Within vdW-DF-cx, the MgPt₂Al(100) surface in I4/mmm, No. 139 (film 10.2 angstroms in thickness) is found to have an electron work function of 4.3 eV.

A (101̄1)-oriented film of Na₂Li₂PbSb₂ (thickness ≈ 8 Å, indices referred to the ordered cell, Cu substituted for the outermost Li) was studied in PBEsol, where its mean NN distance equals 2.726 angstrom, its out-of-plane distance between the outermost atoms equals 6.266 angstrom and its distance from a substituent to the closest unsubstituted atom of the slab equals 2.482 angstrom.

Within HSE06, thallium at the indium position (Tl_{In}) in MnPd₆In in P4/mmm, No. 123 (1 of 4 replaced) is found to have a substitutional energy of 1.0 eV.

Within PBEsol, the IrRhPd(0001) surface in P3̄m1, No. 164 (film 13.3 angstroms in thickness) is found to have a γ_surf of 1.6 J/m^2.

Magnesium at the zinc position (Mg_{Zn}) (next to 8 Ca) in Ca₆AuZn₅ in C2/m, No. 12 (1 of 15 replaced) was studied in r2SCAN, where its mean density of states in a window of roughly ±0.4 eV centred on EF equals 0.637 states/eV per atom.

NbV₃Rh₄In₂ in Amm2, No. 38 was studied in HSE06, where its energy relative to the composition-weighted average of V₂Rh₂In and Nb₂Rh₂In in their I4/mmm forms equals 18.43 meV per atom.

Within SOGGA, SrCa₃Ag₂Pd₂ in P4̄m2, No. 115 (remark: doubtful: it includes the strain energy of another functional's geometry) is found to have an energy relative to the composition-weighted average of SrCa₃Pd₄ and SrCa₃Ag₄ in their P4/mmm forms of -6.509 meV per atom.

Aluminum at the platinum position (Al_{Pt}) in SnPtSe₄ in P3̄m1, No. 164 (Al doping level: 12.5%) was studied in HSE06+D3(BJ), where its calculated energy of the lowest unoccupied state relative to the highest occupied state equals 0.000 eV.

Ti₃V₃Pt₂ in R32, No. 155 was studied in r2SCAN, where its isotropic aggregate VS equals 3.276 km s⁻¹ and its Debye temperature ΘD from the average sound velocity equals 443.8 K.

A neutral antimony monovacancy (V_{Sb}) (next to 1 Al and 3 Ga) in Ga₂Al₂AsSb₃ in P3m1, No. 156 (32-site supercell) was studied in r2SCAN, where its mean radial displacement of the defect's first coordination shell (positive outward) equals -0.159 angstrom and its largest displacement of a host atom equals 0.542 angstrom.

Within HSE06, a neutral zirconium-on-hafnium antisite (Zr_{Hf}) in Ca₂HfZrSb₄ in P2/m, No. 10 (32-site supercell) is found to have a mean density of states in a window of roughly ±0.4 eV centred on EF of 0.165 states/eV per atom.

Ga substituting for Pt (next to 2 Co, 4 Fe, 2 Ni and 4 Pt) in Fe4Co2Pt5Ni5 in Amm2 (1 in 10) was studied in r2SCAN, where its a-axis length equals 3.700 angstrom, its b lattice parameter equals 7.462 angstrom, its c lattice constant equals 14.55 angstrom, its ⟨dNN⟩ (dopant site, 12-fold coordination) equals 2.646 angstrom and its change in cell volume per atom equals -0.473 %.

Within HSE06, AuNiSb in F4̄3m, No. 216 is found to have a mean density of states in a window of roughly ±0.2 eV centred on EF of 0.392 states/eV per atom and an avg. Fermi velocity vF of 10.35 10⁵ m/s.

Within HSE06, Ag substituting for Al (4-fold site) in Ca2Al2O5 in Ima2 (1 in 8) is found to have a calculated maximum bandgap in the neighbourhood of the Fermi energy of 4.193 eV, a calculated energy of the lowest unoccupied state relative to the highest occupied state of 0.630 eV, a total spin magnetic moment of the cell of 0.000 μ_B and a highest spin magnetic moment among all atomic sites of 0.096 μ_B.

Within r2SCAN, Ni substituting for Ge in beta-Ge3N4 in P63/m (1 in 18) is found to have a substitutional energy of 3.6 eV.

Within DSH, As substituting for V in Sr3V2O8 in R-3m (1 in 4) is found to have a calculated maximum bandgap in the neighbourhood of the Fermi energy of 7.358 eV and a calculated energy of the lowest unoccupied state relative to the highest occupied state of 7.358 eV. In experiments on undoped Sr3V2O8 (rhombohedral, R-3m), the optical gap is 3.85 eV (fundamental absorption boundary, optical absorption).